Q: What does PBEsol on r2SCAN geometries give for an Na atom inserted into amorphous Ru46W28N26 (initial guess: largest voids, structure relaxed, mean across sites) (remark: the same calculation in r2SCAN missed its lab check; a learned potential made the glass; the glass settled further at some sites; other atoms move most in some hops; single hops understate the barrier to diffusion)?
A: The lowest hopping barrier (single jump) is 1.48 eV and the solution energy at the easiest hop's saddle against bulk Na is 2.17 eV.

Q: What does RPBE on r2SCAN geometries give for an K atom inserted into amorphous Ni50Ta50 (initial guess: largest voids, structure relaxed, mean across sites) (remark: the same calculation in r2SCAN missed its lab check; a learned potential made the glass; single hops understate the barrier to diffusion)?
A: The lowest hopping barrier (single jump) is 1.30 eV.

Q: What does PBEsol on r2SCAN geometries give for an In atom inserted into amorphous WSi2 (initial guess: largest voids, structure relaxed, mean across sites) (remark: the same calculation in r2SCAN missed its lab check; a learned potential made the glass; single hops understate the barrier to diffusion)?
A: The lowest hopping barrier (single jump) is 1.04 eV and the solution energy at the easiest hop's saddle against bulk In is 2.16 eV.

Task: estimate the PBEsol on r2SCAN geometries result for an Zr atom inserted into amorphous TaB2 (initial guess: largest voids, structure relaxed, mean across sites) (remark: the same calculation in r2SCAN missed its lab check; a learned potential made the glass; single hops understate the barrier to diffusion).
Answer: lowest hopping barrier (single jump) 3.12 eV and solution energy at the easiest hop's saddle against bulk Zr 2.50 eV

Task: estimate the PBEsol on r2SCAN geometries result for an K atom inserted into amorphous Cu50Zr50 (initial guess: largest voids, structure relaxed, mean across sites) (remark: the same calculation in r2SCAN missed its lab check; a learned potential made the glass; single hops understate the barrier to diffusion).
Answer: lowest hopping barrier (single jump) 0.89 eV

Q: What does DFT (r2SCAN) give for an extra Si atom in amorphous Ru46W28N26 (relaxed from the largest voids, mean over sites) (remark: this method missed its lab check; a learned potential made the glass; the glass settled further at some sites; single hops understate the barrier to diffusion)?
A: The lowest hopping barrier (single jump) is 1.29 eV and the solution energy at the easiest hop's saddle against bulk Si is 0.74 eV.

Q: What does RPBE on r2SCAN geometries give for an In atom inserted into amorphous Ru46W28N26 (initial guess: largest voids, structure relaxed, mean across sites) (remark: the same calculation in r2SCAN missed its lab check; a learned potential made the glass; other atoms move most in some hops; single hops understate the barrier to diffusion)?
A: The lowest hopping barrier (single jump) is 1.97 eV.

Q: What does PBEsol on r2SCAN geometries give for an extra Au atom in amorphous Ti47N33O20 (relaxed from the largest voids, mean over sites) (remark: the same calculation in r2SCAN missed its lab check; a learned potential made the glass; other atoms move most in some hops; single hops understate the barrier to diffusion)?
A: The lowest hopping barrier (single jump) is 1.47 eV and the solution energy at the easiest hop's saddle against bulk Au is 3.02 eV.

Q: What does DFT (r2SCAN) give for an Hf atom inserted into amorphous Ru46W28N26 (initial guess: largest voids, structure relaxed, mean across sites) (remark: this method missed its lab check; a learned potential made the glass; single hops understate the barrier to diffusion)?
A: The lowest hopping barrier (single jump) is 1.77 eV and the solution energy at the easiest hop's saddle against bulk Hf is -0.29 eV.

Task: estimate the DFT (r2SCAN) result for an Hf atom inserted into amorphous Ta4N (initial guess: largest voids, structure relaxed, mean across sites) (remark: this method missed its lab check; a learned potential made the glass; single hops understate the barrier to diffusion).
Answer: lowest hopping barrier (single jump) 2.64 eV and solution energy at the easiest hop's saddle against bulk Hf 2.67 eV

Task: estimate the RPBE on r2SCAN geometries result for an Sb atom inserted into amorphous Ru50Ta50 (initial guess: largest voids, structure relaxed, mean across sites) (remark: the same calculation in r2SCAN missed its lab check; a learned potential made the glass; single hops understate the barrier to diffusion).
Answer: lowest hopping barrier (single jump) 1.50 eV

Task: estimate the RPBE on r2SCAN geometries result for an Be atom inserted into amorphous TaB2 (initial guess: largest voids, structure relaxed, mean across sites) (remark: the same calculation in r2SCAN missed its lab check; a learned potential made the glass; some hops don't start from their lowest state; other atoms move most in some hops; single hops understate the barrier to diffusion).
Answer: lowest hopping barrier (single jump) 1.27 eV and solution energy at the easiest hop's saddle against bulk Be 1.18 eV